First-principles data

compound  symmetry  functional  net moment [μB per atom]
Fr2PaTe3 (francium protactinium telluride)  C2/m  r²SCAN+rVV10  0.00
YCo4In intermetallic  F-43m  r²SCAN  1.08